Relaxed structures from a DFT study of these cases:
- a Ga vacancy with added 3 H near the interface of amorphous Al2O3 on amorphous InGaZnO4
- a Ga vacancy near the interface of amorphous Al2O3 on amorphous InGaZnO4

They can include metastable forms and reference structures, such as a clean host or a free molecule. Learned potentials proposed many of the starting structures, and made any amorphous part.

A periodic cell (Al52Ga19H3In20O158Zn20, charge +1, net moment 1 μB), relaxed in HSE06:
272
Lattice="11 0 0 0 11 0 0 0 25.6374" pbc="T T T"
O 7.588 9.467 0.221
O 0.267 9.909 0.235
Ga 8.304 3.746 0.299
In 2.592 3.946 0.485
O 5.701 7.187 0.635
Zn 6.916 0.224 0.672
Zn 3.553 0.536 0.667
Ga 5.691 5.304 1.074
O 8.986 5.322 1.061
In 10.955 6.136 1.124
In 3.581 7.514 1.076
O 1.394 7.709 1.108
In 9.412 9.078 1.059
O 5.858 3.221 1.178
O 3.84 5.39 1.291
O 3.057 2.2 1.629
O 9.072 2.68 1.618
Zn 10.981 2.883 1.616
O 3.341 9.808 1.597
O 0.382 0.956 1.735
Zn 1.462 9.637 1.827
O 0.909 4.477 2.165
O 5.81 0.292 2.33
O 9.645 7.523 2.517
O 8.799 10.558 2.507
Ga 5.809 2.108 2.577
O 6.377 5.561 2.873
Zn 8.437 5.788 2.906
Ga 10.364 0.295 3.101
O 4.285 7.689 3.088
Ga 2.83 2.009 3.425
Zn 8.828 2.842 3.519
O 0.399 9.716 3.483
In 4.265 9.875 3.483
O 1.066 6.726 3.702
O 7.141 2.056 3.857
O 4.582 2.671 3.874
Ga 1.336 4.881 3.935
Ga 10.732 7.969 3.948
Zn 4.98 4.673 3.983
O 2.886 0.344 4.146
In 7.37 10.902 4.158
O 1.63 3.011 4.349
O 9.28 4.542 4.251
Zn 2.875 7.124 4.293
In 6.007 7.323 4.312
O 6.028 9.369 4.388
O 10.089 1.443 4.511
O 3.194 5.184 4.572
Zn 1.59 10.138 5.026
O 7.881 6.926 5.053
O 2.985 8.828 5.162
Ga 5.655 2.388 5.505
Zn 0.045 2.947 5.617
O 6.119 4.194 5.574
O 8.72 10.088 5.565
O 10.642 8.143 5.742
O 0.798 4.906 5.841
O 6.418 0.807 5.913
In 8.253 5.032 5.945
O 5.036 6.829 6.164
In 2.692 4.021 6.318
O 4.021 2.346 6.544
In 9.732 0.518 6.589
In 8.655 8.254 6.634
Zn 0.292 6.552 6.687
O 0.815 10.725 6.739
Zn 2.607 0.902 7.043
O 9.658 2.58 7.042
In 3.886 8.305 6.989
O 1.391 2.529 7.136
Zn 5.659 5.356 7.342
O 9.428 6.303 7.333
O 4.067 10.395 7.332
O 1.771 7.669 7.62
In 6.28 10.836 7.706
O 7.449 4.515 7.795
O 6.945 8.803 7.797
Ga 0.785 9.246 7.877
O 3.893 4.517 8.026
O 8.3 0.435 8.202
O 6.004 2.014 8.501
Ga 4.264 2.628 8.458
In 8.029 2.603 8.507
O 10.069 8.974 8.5
In 0.176 2.916 8.788
O 3.106 1.187 9.048
Zn 8.695 5.51 8.983
O 4.205 8.397 9.147
Ga 3.745 10.286 9.216
O 5.763 6.018 9.362
O 1.878 9.715 9.39
O 10.665 1.038 9.581
O 9.455 3.805 9.63
Zn 2.233 7.574 9.624
In 6.316 7.993 9.629
Ga 4.211 5.194 9.839
O 5.457 10.784 9.812
O 1.627 3.786 9.978
Zn 1.362 0.432 10.111
Ga 10.005 7.976 10.084
O 8.383 7.045 10.172
In 8.936 10.92 10.155
O 4.427 3.336 10.296
O 0.433 6.913 10.358
Zn 5.909 1.684 10.524
O 7.899 1.711 10.609
O 3.032 6.225 10.742
O 7.027 9.676 10.829
Ga 2.803 2.887 11.147
O 9.912 9.432 11.276
In 1.173 5.275 11.502
H 3.834 8.723 11.524
O 2.064 1.304 11.642
In 9.184 2.896 11.703
O 3.641 9.605 11.864
Zn 7.954 6.399 11.996
Zn 5.553 10.378 12.139
O 5.271 1.284 12.292
O 10.907 3.744 12.269
O 6.108 7.451 12.316
O 8.091 4.583 12.39
O 2.824 4.12 12.486
H 5.226 7.109 12.518
O 10.112 1.088 12.794
H 3.205 6.718 12.85
Ga 0.938 1.233 13.074
Ga 9.97 9.038 13.085
O 8.529 7.823 13.264
Ga 2.47 9.189 13.326
O 3.465 7.451 13.419
O 0.717 8.327 13.389
O 0.733 5.636 13.606
Ga 6.004 2.076 13.709
O 7.836 2.262 13.82
Zn 3.968 4.271 13.908
Ga 6.838 8.271 13.892
O 1.649 10.767 13.934
O 5.858 3.892 13.985
Al 0.114 4.043 14.043
O 6.366 10.05 14.002
Al 7.791 4.117 14.058
O 1.046 2.549 14.303
Al 0.721 7.019 14.606
O 9.616 9.967 14.617
In 9.329 1.071 14.792
O 9.495 3.925 14.844
O 7.502 5.628 15.024
O 3.221 9.219 15.087
O 5.777 7.57 15.311
O 5.378 1.416 15.363
O 4.147 5.701 15.368
Al 3.723 7.503 15.36
O 10.287 7.241 15.588
Al 6.235 10.864 15.598
O 3.18 3.434 15.733
O 2.039 6.803 15.707
Al 2.051 10.428 15.688
Al 5.864 5.688 15.83
Al 8.734 6.478 16.027
Al 1.41 2.519 16.062
O 0.756 4.283 16.066
Al 2.458 5.084 16.128
Al 9.91 8.97 16.065
O 7.848 0.311 16.188
O 2.302 1.029 16.298
O 8.241 8.224 16.328
O 10.564 1.907 16.412
Al 4.669 2.721 16.426
O 0.557 9.646 16.37
Al 9.835 3.585 16.66
O 5.802 4.081 16.745
O 5.596 9.729 16.776
Al 6.575 8.188 16.961
O 8.112 2.816 17.23
O 8.969 5.153 17.194
O 3.99 7.665 17.309
O 6.685 6.353 17.398
Al 7.319 4.341 17.63
O 2.787 10.168 17.645
Al 7.919 1.15 17.751
Al 4.251 9.315 17.842
O 4.323 1.951 17.937
O 2.556 5.222 17.877
O 1.575 2.599 18.034
Al 2.666 1.065 18.145
Al 1.036 9.581 18.085
Al 2.782 6.886 18.373
O 10.356 3.516 18.484
O 10.228 9.095 18.531
O 6.514 0.537 18.637
Al 10.922 1.797 18.647
O 1.419 7.952 18.58
O 9.366 0.804 18.708
Al 1.181 4.31 18.657
O 6.784 8.486 18.72
O 0.925 0.217 18.806
O 0.148 5.752 18.883
Al 9.491 5.052 19.223
Al 7.242 6.769 19.168
O 7.51 4.735 19.342
O 8.979 6.836 19.334
Al 10.73 7.44 19.279
Al 5.151 1.507 19.478
O 4.585 9.344 19.622
Al 9.508 10.301 19.633
Al 6.411 9.965 19.797
O 3.374 0.877 19.872
O 3.504 6.732 19.971
O 0.488 1.921 20.427
O 1.903 4.248 20.352
O 5.986 6.382 20.364
O 6.012 2.802 20.454
O 8.026 10.184 20.496
Al 1.006 0.202 20.709
Al 6.178 4.617 20.805
Al 4.885 7.761 20.759
O 2.091 9.76 20.833
O 5.598 0.351 20.874
O 9.806 4.706 20.944
Al 3.784 10.462 20.945
O 0.14 7.476 21.002
Al 2.979 5.472 21.08
O 10.475 10.374 21.058
O 6.237 8.791 21.439
Al 1.32 3 21.482
O 4.402 4.562 21.645
Al 6.623 1.663 21.819
Al 0.085 5.785 21.82
Al 1.688 8.18 21.774
O 3.643 8.271 22.002
Al 7.621 9.629 22.127
O 8.284 2.346 22.243
O 1.854 6.29 22.161
O 7.211 4.854 22.311
Al 8.897 4.203 22.394
O 1.017 0.479 22.513
O 2.709 2.453 22.5
O 0.461 3.979 22.637
O 3.885 10.942 22.748
Al 4.164 3.354 22.919
Al 10.627 10.248 22.856
O 7.013 0.109 22.997
O 9.084 9.078 22.971
O 5.626 2.384 23.126
O 9.803 5.945 23.08
Al 2.481 0.849 23.303
O 0.789 8.871 23.267
O 5.055 6.466 23.572
Al 4.165 7.928 23.635
Al 6.594 5.763 23.712
Al 5.37 10.846 23.725
Al 9.294 7.467 23.754
Al 8.715 1.724 23.862
O 10.01 0.531 24.162
O 9.328 3.543 24.195
O 7.598 7.168 24.187
O 5.385 9.14 24.237
Al 0.114 3.917 24.327
O 4.077 3.47 24.681
O 2.847 8.058 24.764
O 2.145 0.52 24.956
Al 5.73 2.644 25.024
Al 1.056 8.403 25.005
O 6.694 4.612 25.101
O 5.207 0.811 25.219
O 7.516 1.96 25.171
O 1.015 5.12 25.21
O 10.28 7.668 25.216
Al 6.569 8.22 25.189
O 0.578 2.558 25.335
Al 0.441 0.735 25.497

A periodic cell (Al52Ga19H3In20O158Zn20), relaxed in HSE06:
272
Lattice="11 0 0 0 11 0 0 0 25.6374" pbc="T T T"
Ga 8.362 3.71 0.223
O 7.572 9.432 0.242
O 0.26 9.884 0.257
In 2.61 3.924 0.472
Zn 3.551 0.489 0.626
Zn 6.869 0.18 0.655
O 5.737 7.171 0.756
Ga 5.706 5.276 1.083
O 8.995 5.28 1.101
In 10.945 6.098 1.116
In 3.589 7.474 1.078
In 9.393 9.035 1.065
O 5.823 3.19 1.192
O 1.382 7.671 1.151
O 3.849 5.353 1.327
O 3.066 2.166 1.613
O 9.061 2.652 1.611
Zn 10.969 2.863 1.58
O 3.327 9.783 1.602
O 0.393 0.94 1.73
Zn 1.45 9.6 1.837
O 0.89 4.446 2.19
O 5.799 0.248 2.347
O 8.781 10.538 2.506
Ga 5.776 2.068 2.571
O 9.603 7.507 2.57
O 6.375 5.52 2.917
Zn 8.435 5.748 2.918
Ga 10.347 0.283 3.063
O 4.254 7.657 3.117
Ga 2.811 1.963 3.391
Zn 8.771 2.846 3.483
O 0.368 9.7 3.495
In 4.247 9.833 3.478
O 1.026 6.7 3.77
O 7.103 2.021 3.87
O 4.561 2.629 3.896
Ga 1.325 4.855 3.94
Zn 4.966 4.626 3.965
Ga 10.7 7.961 3.985
O 2.891 0.315 4.137
In 7.346 10.849 4.131
O 9.229 4.504 4.306
Zn 2.845 7.093 4.306
In 5.976 7.284 4.332
O 1.642 2.962 4.36
O 5.994 9.336 4.425
O 10.068 1.438 4.479
O 3.186 5.141 4.568
Zn 1.573 10.161 5.008
O 7.817 6.883 5.15
O 2.923 8.806 5.171
Ga 5.671 2.326 5.492
O 8.687 10.029 5.54
Zn 0.002 2.955 5.59
O 6.113 4.142 5.606
O 0.793 4.833 5.846
O 10.596 8.098 5.794
O 6.479 0.779 5.955
In 8.201 4.979 6.013
In 2.698 3.858 6.236
O 4.984 6.816 6.189
In 9.694 0.545 6.459
O 4.086 2.241 6.609
Zn 0.27 6.471 6.694
In 8.61 8.217 6.661
O 0.737 10.703 6.692
O 9.615 2.64 7.005
In 3.765 8.26 7.003
Zn 2.635 0.783 7.142
O 1.407 2.428 7.135
Zn 5.553 5.306 7.297
O 9.41 6.237 7.374
O 4.069 10.307 7.414
O 1.667 7.607 7.633
In 6.25 10.753 7.703
Ga 0.685 9.203 7.8
O 3.849 4.458 7.918
O 7.326 4.539 7.924
O 6.958 8.748 7.909
O 8.368 0.441 8.125
Ga 4.326 2.523 8.524
In 8.034 2.587 8.51
O 9.97 9.014 8.531
O 6.05 1.891 8.658
In 0.256 3.06 8.748
Zn 8.709 5.487 9.033
O 3.232 1.068 9.097
O 4.056 8.248 9.116
O 1.737 9.722 9.283
Ga 3.74 10.127 9.409
O 5.418 5.996 9.535
O 10.923 1.209 9.635
O 9.465 3.771 9.634
O 1.601 4.348 9.674
Ga 3.436 4.965 9.677
Zn 2.076 7.691 9.695
In 6.147 8.092 9.728
O 5.61 10.442 9.807
H 6.018 5.329 9.883
In 9.339 10.966 9.903
Ga 9.827 7.955 10.098
Zn 1.618 0.509 10.154
O 4.287 3.397 10.234
O 8.213 7 10.197
O 0.3 6.971 10.402
Zn 6.166 1.182 10.547
O 8.061 1.524 10.581
O 2.932 6.291 10.863
O 9.695 9.447 11.221
O 3.195 9.947 11.448
In 1.028 5.293 11.505
O 2.119 1.569 11.655
Ga 3.587 2.605 11.738
In 9.267 2.788 11.723
O 5.754 8.551 11.731
Zn 7.847 6.298 12.102
Zn 4.345 6.927 12.059
O 5.1 1.518 12.217
O 0.049 3.619 12.274
Zn 4.929 10.281 12.285
O 8.262 4.491 12.376
O 3.216 4.101 12.694
O 10.169 1.061 12.772
O 5.984 6.357 12.901
Ga 2.224 9.207 12.874
Ga 0.968 1.308 13.019
Ga 9.776 9.065 13.05
O 8.318 7.925 13.115
O 0.539 8.338 13.252
O 3.358 7.877 13.425
Ga 6.529 8.321 13.5
H 3.218 3.968 13.65
O 0.652 5.626 13.555
Ga 5.984 2.182 13.726
O 7.819 2.17 13.65
O 1.668 10.728 13.802
O 6.179 10.195 13.858
Al 0.179 4.003 14.107
Al 7.914 4.056 14.059
O 6.055 3.939 14.167
O 1.114 2.5 14.344
Al 0.65 7.047 14.532
Al 5.802 5.718 14.563
O 9.599 10.029 14.578
In 9.357 1.143 14.784
O 9.534 3.706 14.807
O 7.615 5.623 14.956
O 5.756 7.649 15.133
O 4.15 5.739 15.238
Al 3.688 7.531 15.221
O 5.342 1.458 15.32
O 10.201 7.289 15.494
O 3.24 9.343 15.497
Al 1.878 10.458 15.542
Al 6.267 10.909 15.492
O 2.012 6.837 15.579
O 3.124 3.412 15.818
O 0.755 4.303 15.979
Al 2.535 5.125 16.012
Al 9.851 8.998 16.009
O 7.841 0.427 16.119
Al 1.457 2.529 16.124
Al 8.607 6.571 16.1
O 2.244 0.946 16.339
O 8.21 8.333 16.347
Al 4.564 2.659 16.438
O 0.501 9.68 16.381
O 10.567 1.91 16.464
Al 9.833 3.602 16.676
O 5.649 9.797 16.678
Al 6.476 8.15 16.886
O 5.614 4.058 17.035
H 5.053 4.847 17.01
O 8.03 2.933 17.141
O 9.062 5.192 17.141
Al 4.009 9.404 17.092
O 4.091 7.664 17.249
O 6.896 6.392 17.38
Al 7.313 4.546 17.55
Al 7.903 1.257 17.698
O 2.58 5.295 17.796
O 4.266 1.859 17.939
O 2.811 10.187 17.99
O 1.577 2.616 18.051
Al 1.043 9.601 18.125
Al 2.635 1.018 18.234
Al 2.88 6.952 18.357
O 10.332 3.525 18.48
O 1.43 7.927 18.5
O 6.503 0.633 18.577
O 6.774 8.553 18.648
O 10.274 9.125 18.615
O 9.298 0.835 18.724
Al 10.892 1.822 18.664
Al 1.26 4.348 18.654
O 0.875 0.256 18.842
O 0.188 5.726 18.974
Al 7.303 6.893 19.128
Al 9.494 5.053 19.241
O 7.557 4.768 19.313
O 9.036 6.861 19.33
Al 10.777 7.446 19.276
Al 5.127 1.558 19.497
Al 6.38 10.081 19.599
Al 9.447 10.305 19.647
O 4.722 9.384 19.892
O 3.386 0.938 19.985
O 3.548 6.76 19.969
O 2.005 4.229 20.329
O 6.049 6.471 20.333
O 5.962 2.939 20.401
O 0.478 1.954 20.454
O 7.942 10.018 20.465
Al 0.944 0.222 20.74
Al 6.237 4.727 20.757
Al 4.942 7.838 20.841
O 5.77 0.488 20.891
O 2.029 9.759 20.852
Al 3.72 10.432 20.929
O 9.785 4.692 20.969
O 0.152 7.51 21.003
Al 3.006 5.513 21.075
O 10.378 10.46 21.099
Al 1.362 3.024 21.472
Al 6.601 1.849 21.726
O 4.431 4.654 21.705
Al 0.069 5.8 21.793
Al 1.69 8.16 21.796
O 6.21 8.612 21.908
O 1.83 6.264 22.142
O 3.583 8.204 22.065
Al 7.614 9.554 22.139
O 8.263 2.326 22.267
O 7.218 4.869 22.317
Al 8.908 4.189 22.445
O 1.018 0.459 22.541
O 2.732 2.457 22.514
O 0.485 3.981 22.628
O 3.921 10.924 22.723
Al 4.174 3.393 22.916
Al 10.62 10.209 22.866
O 9.102 9.043 22.978
O 7.144 0.062 23.142
O 5.643 2.417 23.117
O 9.828 5.985 23.063
Al 2.507 0.837 23.285
O 0.789 8.85 23.295
Al 6.605 5.752 23.738
Al 4.171 7.934 23.675
Al 5.404 10.798 23.707
Al 8.454 1.334 23.762
O 5.067 6.475 23.783
Al 9.291 7.455 23.773
O 9.962 0.448 24.162
O 9.333 3.679 24.21
Al 0.11 3.897 24.308
O 7.623 7.123 24.275
O 5.304 9.16 24.404
O 4.087 3.468 24.684
O 2.829 8.018 24.803
O 2.14 0.496 24.939
Al 5.739 2.647 25.021
Al 1.05 8.377 25.025
O 6.696 4.57 25.121
O 5.204 0.809 25.192
O 7.513 1.924 25.168
O 1.03 5.075 25.23
O 10.28 7.641 25.248
Al 6.537 8.172 25.218
O 0.552 2.522 25.317
Al 0.422 0.706 25.463

A periodic cell (Al52Ga19H3In20O158Zn20), relaxed in HSE06:
272
Lattice="11 0 0 0 11 0 0 0 25.6374" pbc="T T T"
O 7.584 9.466 0.213
O 0.268 9.91 0.231
Ga 8.307 3.752 0.299
In 2.59 3.952 0.481
O 5.702 7.197 0.635
Zn 6.907 0.223 0.657
Zn 3.55 0.542 0.665
Ga 5.691 5.312 1.068
O 8.983 5.329 1.065
In 10.954 6.136 1.137
In 3.582 7.522 1.064
O 1.393 7.708 1.105
In 9.408 9.073 1.052
O 5.848 3.222 1.172
O 3.839 5.4 1.275
O 3.056 2.209 1.627
O 9.08 2.691 1.618
Zn 10.989 2.889 1.615
O 3.334 9.806 1.581
O 0.383 0.959 1.724
Zn 1.457 9.632 1.831
O 0.915 4.481 2.174
O 5.792 0.284 2.309
O 9.647 7.527 2.52
O 8.801 10.554 2.494
Ga 5.81 2.101 2.567
O 6.378 5.574 2.859
Zn 8.433 5.791 2.918
Ga 10.366 0.29 3.085
O 4.286 7.702 3.079
Ga 2.841 2.018 3.426
Zn 8.835 2.859 3.525
O 0.4 9.717 3.493
In 4.263 9.881 3.466
O 1.062 6.726 3.705
O 7.162 2.026 3.82
O 4.596 2.659 3.875
Zn 5 4.669 3.984
Ga 1.353 4.882 3.954
Ga 10.726 7.968 3.962
O 2.887 0.344 4.121
In 7.379 10.898 4.155
O 1.637 3.012 4.347
O 9.267 4.556 4.268
Zn 2.877 7.124 4.28
In 5.995 7.331 4.316
O 6.017 9.387 4.405
O 10.106 1.447 4.49
O 3.211 5.184 4.553
Zn 1.597 10.171 5.042
O 7.861 6.926 5.061
O 2.969 8.833 5.147
Ga 5.679 2.393 5.515
O 6.166 4.187 5.524
O 8.722 10.071 5.549
Zn 0.098 2.966 5.641
O 10.597 8.111 5.75
O 6.516 0.848 5.947
O 0.841 4.915 5.87
In 8.202 5.019 5.963
O 5.032 6.851 6.158
In 2.766 4.031 6.351
In 9.763 0.543 6.51
O 4.108 2.327 6.582
In 8.629 8.24 6.638
Zn 0.267 6.547 6.72
O 0.81 10.73 6.739
O 9.688 2.62 7.017
In 3.832 8.297 6.975
Zn 2.73 0.946 7.107
O 1.453 2.529 7.154
O 4.12 10.396 7.34
O 9.386 6.301 7.373
Zn 5.595 5.443 7.459
O 1.719 7.692 7.639
In 6.329 10.81 7.7
O 7.386 4.471 7.812
O 7.028 8.816 7.918
Ga 0.816 9.302 7.946
O 3.938 4.51 7.985
O 8.391 0.44 8.144
In 8.053 2.577 8.508
O 6.045 1.91 8.644
Ga 4.382 2.763 8.562
O 10.101 9.068 8.626
In 0.201 3.048 8.758
Zn 8.565 5.516 9.013
O 3.299 1.218 9.123
O 4.114 8.337 9.081
Ga 3.825 10.24 9.231
O 5.817 6.142 9.346
O 1.925 9.821 9.382
O 10.861 1.138 9.52
O 9.424 3.799 9.629
Zn 2.293 7.516 9.633
In 6.197 8.15 9.773
O 5.622 10.416 9.846
Zn 1.577 0.618 10.031
O 1.652 3.794 10.01
In 9.302 10.915 9.971
Ga 9.988 7.912 10.125
O 8.359 7.027 10.236
O 4.517 3.472 10.389
O 0.457 6.904 10.355
Zn 6.09 1.318 10.546
Ga 4.596 5.365 10.455
O 8.057 1.512 10.587
O 3.053 6.276 10.876
Ga 2.884 2.986 11.187
O 9.733 9.38 11.291
In 1.207 5.279 11.548
O 2.168 1.363 11.704
In 9.221 2.808 11.722
O 6.04 8.448 11.947
O 3.309 10.02 11.926
H 3.011 10.962 11.946
Zn 7.841 6.268 11.999
O 5.551 5.861 12.108
H 5.37 6.824 12.146
O 5.288 1.177 12.254
O 10.975 3.647 12.258
Zn 5.258 10.221 12.302
O 8.16 4.474 12.411
H 3.33 7.037 12.516
O 2.844 4.152 12.575
O 10.132 1.057 12.786
Ga 0.936 1.282 13.076
Ga 9.844 8.973 13.092
O 3.351 7.574 13.333
O 8.409 7.724 13.27
Ga 2.332 9.198 13.32
Zn 4.375 4.768 13.449
O 0.6 8.316 13.375
O 0.583 5.63 13.579
Ga 5.985 1.977 13.704
Ga 6.745 8.4 13.732
O 7.831 2.155 13.807
O 5.915 3.78 14.025
Al 0.086 4.01 14.04
O 1.526 10.783 13.971
Al 7.78 4.024 14.07
O 6.361 10.162 14.082
O 1.024 2.544 14.346
Al 0.675 7 14.581
O 9.534 9.936 14.602
In 9.343 1.051 14.809
O 9.474 3.831 14.846
O 7.496 5.569 15.025
O 3.143 9.229 15.086
O 5.779 7.605 15.207
O 4.168 5.718 15.255
Al 3.705 7.521 15.266
O 5.36 1.421 15.394
O 2.038 6.776 15.622
O 10.261 7.237 15.584
Al 1.992 10.438 15.692
Al 6.243 10.907 15.674
O 3.12 3.423 15.829
Al 5.859 5.704 15.805
Al 8.697 6.481 16.008
Al 9.875 8.963 16.049
Al 1.444 2.544 16.085
O 0.709 4.291 16.079
Al 2.478 5.066 16.057
O 7.872 0.304 16.243
O 2.281 1.019 16.32
Al 4.636 2.756 16.406
O 8.24 8.221 16.364
O 0.499 9.66 16.388
O 10.561 1.889 16.466
Al 9.849 3.587 16.659
O 5.768 4.116 16.755
O 5.571 9.735 16.789
Al 6.559 8.208 16.924
O 8.096 2.823 17.236
O 8.957 5.159 17.183
O 3.975 7.661 17.263
O 6.663 6.386 17.36
Al 7.304 4.346 17.604
O 2.757 10.162 17.669
Al 7.926 1.169 17.78
O 2.534 5.245 17.826
Al 4.22 9.303 17.827
O 4.324 1.953 17.931
Al 2.663 1.072 18.144
O 1.567 2.603 18.057
Al 1.009 9.588 18.097
Al 2.768 6.891 18.334
O 10.346 3.529 18.487
O 6.51 0.543 18.643
Al 10.916 1.805 18.63
Al 1.174 4.328 18.619
O 1.403 7.952 18.565
O 10.222 9.104 18.58
O 6.763 8.494 18.707
O 0.905 0.221 18.823
O 9.353 0.829 18.755
O 0.137 5.761 18.893
Al 7.226 6.783 19.14
Al 9.479 5.058 19.207
O 7.485 4.751 19.319
O 8.963 6.839 19.33
Al 10.713 7.448 19.28
Al 5.143 1.516 19.466
O 4.569 9.349 19.615
Al 9.5 10.317 19.653
Al 6.399 9.97 19.78
O 3.365 0.89 19.875
O 3.495 6.742 19.938
O 1.9 4.261 20.329
O 0.475 1.93 20.436
O 5.977 6.394 20.351
O 6.006 2.81 20.452
O 8.01 10.181 20.497
Al 0.989 0.214 20.715
Al 4.871 7.771 20.733
Al 6.173 4.63 20.783
O 2.078 9.769 20.841
O 5.586 0.358 20.871
O 9.787 4.712 20.937
Al 3.772 10.474 20.933
O 0.122 7.486 21.005
Al 2.972 5.486 21.052
O 10.457 10.39 21.082
O 6.217 8.795 21.442
Al 1.321 3.018 21.461
O 4.393 4.578 21.634
Al 6.612 1.669 21.811
Al 0.073 5.789 21.803
Al 1.675 8.184 21.767
O 3.631 8.257 21.993
O 1.845 6.293 22.142
Al 7.606 9.629 22.122
O 8.275 2.35 22.242
O 7.201 4.859 22.3
Al 8.886 4.205 22.384
O 1.01 0.479 22.526
O 2.704 2.463 22.491
O 0.46 3.989 22.626
O 3.875 10.944 22.743
Al 4.159 3.369 22.907
Al 10.619 10.251 22.865
O 7.004 0.113 22.995
O 9.069 9.082 22.976
O 5.62 2.395 23.12
O 9.8 5.947 23.077
Al 2.477 0.861 23.298
O 0.776 8.867 23.268
O 5.048 6.463 23.591
Al 4.157 7.925 23.623
Al 6.59 5.762 23.706
Al 9.291 7.469 23.749
Al 5.361 10.846 23.715
Al 8.708 1.729 23.859
O 10.001 0.534 24.17
O 9.324 3.547 24.189
O 7.595 7.166 24.181
O 5.376 9.14 24.23
Al 0.111 3.926 24.316
O 4.071 3.477 24.672
O 2.841 8.058 24.755
O 2.146 0.533 24.954
Al 5.723 2.65 25.017
Al 1.051 8.402 25.003
O 6.695 4.615 25.099
O 5.2 0.815 25.207
O 7.512 1.963 25.17
O 1.008 5.125 25.211
O 10.274 7.668 25.216
Al 6.563 8.22 25.178
O 0.574 2.566 25.328
Al 0.44 0.74 25.491
